First-principles data

The (11-20) facet of Al2PSb (R3m, rhombohedral) (4.1 Å thin film) was studied in HSEsol, where its electron affinity χ equals 3.59 eV.
Within r²SCAN+rVV10, the (100) facet of BiNY2 (P4/nmm, tetragonal) (9.0 Å thin film) is found to have an electron affinity χ of 2.91 eV.
The (010) facet of Bi2Cl2MgMnS4 (C2/m, monoclinic) (7.7 Å thin film) was studied in DFT-HSE06 (remark: not the ground state), where its electron affinity χ equals 3.59 eV.
Within DFT-r2SCAN, the (001) facet of AsCaZn (C2/m, monoclinic) (12.7 Å thin film) is found to have an electron affinity χ of 2.43 eV.
A (0001) film of Mg3Bi2 (about 14 Å thick, with Sb for the outermost Bi) was studied in BEEF-vdW, where its electron affinity χ equals 5.02 eV.
The (11-20) facet of I2RbTl (R3m, rhombohedral) (14.7 Å thin film) was studied in vdW-DF-cx, where its electron affinity χ equals 2.35 eV.
Within DFT-PBEsol, the (100) surface of Pb3Sn2Se2Te3 (C2/m) (12.8 Å film) is found to have an electron affinity χ of 4.10 eV.
Within DFT-PBEsol, the (110) facet of PbSSnTe (P21/m, monoclinic) (11.0 Å thin film) is found to have an electron affinity χ of 3.66 eV.
The (11-20) facet of ilmenite zinc tin trioxide (10.6 Å thin film) was studied in DFT-PBEsol (remark: doubtful: the cell isn't fully relaxed), where its electron affinity χ equals 5.68 eV.
The (11-20) facet of HIOSr (P63mc, hexagonal) (10.5 Å thin film) was studied in DFT-PBEsol, where its electron affinity χ equals 1.96 eV.
Within vdW-DF3-opt1, a sheet of GeSbSe (C2/m) (2 layers) is found to have an electron affinity χ of 4.48 eV.
The (11-20) facet of LaO6PbSb (P312, trigonal) (8.2 Å thin film) was studied in DFT-PBEsol, where its electron affinity χ equals 5.25 eV.
The (100) surface of SrIn2I4 (C2/m) (6.1 Å film) was studied in mBEEF, where its electron affinity χ equals 3.30 eV.
Within DFT-r2SCAN, the (11-20) facet of GeNaP (P63mc, hexagonal) (3.6 Å thin film) is found to have an electron affinity χ of 2.63 eV.
The (11-20) facet of H6IrLiRb2 (P-3m1, trigonal) (5.9 Å thin film) was studied in HSEsol+SOC, where its electron affinity χ equals 1.22 eV.
The (110) facet of BiLaNi (F-43m, cubic) (7.0 Å thin film) was studied in r²SCAN+rVV10, where its electron affinity χ equals 3.52 eV.
The (010) surface of BaPdO3 (C2/m) (5.6 Å film) was studied in DFT-HSE06, where its electron affinity χ equals 2.51 eV.
A 2D sheet of InSSbSe2 (P3m1, trigonal) (3-layer slab) was studied in DFT (LDA) (remark: doubtful), where its electron affinity χ equals 4.42 eV.
Within vdW-DF3-opt2, the (100) facet of Ca2N3Nb (C2/c, monoclinic) (9.2 Å thin film) is found to have an electron affinity χ of 3.23 eV.
Within MGGAC, a 2D sheet of Hf2S3Se (P21/m, monoclinic) (3-layer slab) (remark: doubtful) is found to have an electron affinity χ of 5.27 eV.
The (001) facet of CaPZn (C2/m, monoclinic) (18.8 Å thin film) was studied in PBEsol+D3(BJ), where its electron affinity χ equals 2.21 eV.
Within HSE12s, the (010) facet of Al5As2Sb3 (Cm, monoclinic) (8.4 Å thin film) is found to have an electron affinity χ of 4.10 eV.
The (0001) facet of magnesium boronitride (P63/m, hexagonal) (8.9 Å thin film) was studied in MVS, where its electron affinity χ equals 2.41 eV.
The (100) facet of Cs2H4Ni (I4/mmm, tetragonal) (9.1 Å thin film) was studied in MS0, where its electron affinity χ equals 1.55 eV.